Computed values

amorphous InGaZnO4, O atom (bonded to 1 In, 1 Ga and 1 Zn at 1.79 to 2.07 Å), defect-free, quenched sample 1 by LAK on r2SCAN geometries (remark: such values missed their lab check; a learned potential made the glass) => quadrupole coupling C_Q of ¹⁷O 4.84 MHz